DFT results

With HSE06, we obtain for V2Nb4CN (P-3m1, no. 164) a V/N of 14.3 Å3/atom.
Calculations on MoTiCN (I-4m2, no. 119) (lattice parameters set to TiNbCN values) with r2SCAN yield a mean nearest-neighbour distance of 2.154 Å and a ⟨dNN⟩ (Mo site, 6-fold coordination) of 2.197 Å.
With PBEsol, we obtain for the zinc cadmium selenide Zn3CdSe4 (P-43m, no. 215) a highest Γ-point phonon frequency of the simulation cell of 210.9 cm^-1 and an energy of mixing ΔE_mix (reference states: ZnSe and CdSe, both in space group F-43m) of 12.28 meV per atom.
With r2SCAN, we obtain for the potassium oxide KO8 (F222, no. 22) a formation energy from the elements of -0.21 eV/atom.
Calculations on the Mo-Pd compound MoPd4 (R-3m, no. 166) (-1.5% isotropic strain within the (0001) plane) with r2SCAN yield an out-of-plane strain ε⊥ for the (0001) orientation of 1.057 %.
With HSE06, we obtain for AlB2-type ScB2 (+1.6% equibiaxial strain in (0001), other strain components zero) a calculated energy gap of 0.00 eV. Experiment gives unstrained ScB2 (P6/mmm) a band gap of 0 eV (a metal, no gap).
Calculations on the magnesium zinc fluoride MgZn2F6 (P-31m, no. 162) (at 8 GPa) with PBEsol yield a calculated energy gap of 4.60 eV.
Calculations on NbWSbP (Imm2) with PBEsol yield a lowest ω_opt(Γ) (< 0 if imaginary) of 127.5 cm^-1, an electron-phonon coupling constant λ of 0.340 and an electron MFP at 300 K of 7.124 nm.
Calculations on the scandium titanium platinum nitride ScTi2PtN (I4/mcm, no. 140) with r2SCAN (remark: doubtful: the average over energy may be far from the value at the Fermi level itself, and can even change the other way) yield a D(E) averaged from about 0.2 eV below to about 0.2 eV above EF of 0.365 states/eV per atom.
With PBEsol+D3, we obtain for LuBaO6Br (P312, no. 149) (at 3 GPa) a V/N of 15.0 Å3/atom.
With SG4, we obtain for GaAl4N5 (Imm2) (+0.5% uniaxial strain along [100]) a V/N of 10.6 Å3/atom.
With r2SCAN, we obtain for the Cr-Ru-Ga compound CrRu2Ga (Fm-3m, no. 225) (lattice parameters set to CrMn2Ga values) (remark: doubtful) a net spin moment of 0.40 μB/atom.
Calculations on MgCdGe2P3As (P1) with LDA yield an effective mass of electrons of 0.08 m₀.
With PET-OMAD-S (machine-learned potential), we obtain for SbTe5 (P2/m, no. 10) (+3% equibiaxial strain in (001), other strain components zero) a strain energy of 15.09 meV per atom and an average in-plane normal stress (+ tensile, − compressive) of 2.381 GPa.
Calculations on the barium gold arsenide Ba2AuAs (R-3m, no. 166) with AM05 yield a Hill shear modulus of 13.21 GPa, a Hill-averaged Young's modulus of 33.85 GPa, a structural energy difference relative to the Fm-3m form of 116.2 meV per atom, a VRH Poisson's ratio of 0.282 and an aggregate compressional wave velocity VP of 2.659 km s⁻¹.
With HSE06+BSE, we obtain for tetragonal zircon BiVO4 (I41/amd) (+4.5% uniaxial strain along [001]) a binding energy Eb of the lowest-energy direct exciton of 0.440 eV, an EX (lowest bright state) of 3.235 eV and a n_BSE(589 nm) of 2.518. Experimentally, unstrained BiVO4 (phase not stated) has a refractive index of 2.45 (at 670 nm, mean index).